Calculated properties

Crystal & Space group & Functional & Result \\
\hline
Au$_3$Bi$_2$Sn$_2$ & No. 12 & r2SCAN+rVV10 & elastic tensor component C$_{11}$ 87.9 GPa; elastic tensor component C$_{12}$ 49.5 GPa; elastic tensor component C$_{13}$ 61.9 GPa; elastic tensor component C$_{22}$ 99.5 GPa; elastic tensor component C$_{23}$ 54.9 GPa; elastic tensor component C$_{33}$ 126 GPa \\
AgPt$_5$ & No. 65 & r²SCAN & elastic tensor component C$_{11}$ 304 GPa; elastic tensor component C$_{12}$ 191 GPa; elastic tensor component C$_{13}$ 213 GPa; elastic tensor component C$_{22}$ 298 GPa; elastic tensor component C$_{23}$ 210 GPa; elastic tensor component C$_{33}$ 302 GPa \\
GeRh$_5$Ti$_2$ & No. 55 & r²SCAN & elastic tensor component C$_{11}$ 390 GPa; elastic tensor component C$_{12}$ 133 GPa; elastic tensor component C$_{13}$ 177 GPa; elastic tensor component C$_{22}$ 384 GPa; elastic tensor component C$_{23}$ 195 GPa; elastic tensor component C$_{33}$ 348 GPa \\
Al$_6$W & No. 63 & r²SCAN & elastic tensor component C$_{44}$ 43.3 GPa; elastic tensor component C$_{55}$ 41.2 GPa; elastic tensor component C$_{66}$ 61.9 GPa \\
CGaTa$_2$ MAX phase & - & r²SCAN & elastic tensor component C$_{11}$ 351 GPa; elastic tensor component C$_{12}$ 117 GPa; elastic tensor component C$_{13}$ 159 GPa; elastic tensor component C$_{33}$ 330 GPa; elastic tensor component C$_{44}$ 155 GPa \\
La5ScIn6 & Immm & r²SCAN & elastic tensor component C$_{11}$ 88.8 GPa; elastic tensor component C$_{12}$ 46.1 GPa; elastic tensor component C$_{13}$ 17.6 GPa; elastic tensor component C$_{22}$ 74.4 GPa; elastic tensor component C$_{23}$ 44.4 GPa; elastic tensor component C$_{33}$ 99.5 GPa \\
AgCu$_2$O$_4$ & No. 2 & r²SCAN & elastic tensor component C$_{24}$ 19.6 GPa; elastic tensor component C$_{25}$ 8.0 GPa; elastic tensor component C$_{26}$ -66.2 GPa; elastic tensor component C$_{34}$ 44.6 GPa; elastic tensor component C$_{35}$ 16.4 GPa; elastic tensor component C$_{36}$ -12.3 GPa \\
Al$_2$AuCr & No. 123 & r²SCAN & elastic tensor component C$_{11}$ 221 GPa; elastic tensor component C$_{12}$ 95.0 GPa; elastic tensor component C$_{13}$ 79.5 GPa; elastic tensor component C$_{33}$ 171 GPa; elastic tensor component C$_{44}$ 72.6 GPa; elastic tensor component C$_{66}$ 102 GPa \\
Zr2Fe3Ga & P63/mmc & r²SCAN & elastic tensor component C$_{11}$ 252 GPa; elastic tensor component C$_{12}$ 80.3 GPa; elastic tensor component C$_{13}$ 66.5 GPa; elastic tensor component C$_{33}$ 271 GPa; elastic tensor component C$_{44}$ 57.7 GPa \\
MnCu6Ga & P-6m2 & r²SCAN & elastic tensor component C$_{11}$ 211 GPa; elastic tensor component C$_{12}$ 137 GPa; elastic tensor component C$_{13}$ 83.1 GPa; elastic tensor component C$_{33}$ 263 GPa; elastic tensor component C$_{44}$ 37.9 GPa \\
IrNiTi & No. 194 & r²SCAN & elastic tensor component C$_{11}$ 410 GPa; elastic tensor component C$_{12}$ 205 GPa; elastic tensor component C$_{13}$ 135 GPa; elastic tensor component C$_{33}$ 488 GPa; elastic tensor component C$_{44}$ 90.0 GPa \\
MgRh$_2$Sn$_2$ & No. 127 & r²SCAN & elastic tensor component C$_{11}$ 179 GPa; elastic tensor component C$_{12}$ 103 GPa; elastic tensor component C$_{13}$ 117 GPa; elastic tensor component C$_{33}$ 165 GPa; elastic tensor component C$_{44}$ 60.1 GPa; elastic tensor component C$_{66}$ 50.3 GPa \\